DFT results

At the r2SCAN level, a (100)-oriented surface of HfNi7As2 [I4/mmm] (5.6 Å thick film) shows a density of states within about 0.2 eV of the Fermi level of 0.667 states/eV per atom.

At the PBEsol level, a Sr_Ca center (site 3 of 3) in wollastonite-type calcium metagermanate (substituted fraction x = 1/6) shows a substitution energy of 0.2 eV.